First-principles data

r2SCAN meta-GGA run on orthorhombic Ga2SeTe2 (Imm2, orthorhombic), +3% (001) biaxial strain finished: longest Te bond length in the first coordination shell = 2.696 Å, ε_⊥ (normal to the (001) plane) = -2.663 %
HSE06 hybrid DFT run on monoclinic Ac2YTl3Te6 (C2/m, monoclinic), +2% (010) biaxial strain finished: longest Te bond length in the first coordination shell = 3.742 Å, ε_⊥ (normal to the (010) plane) = -1.245 %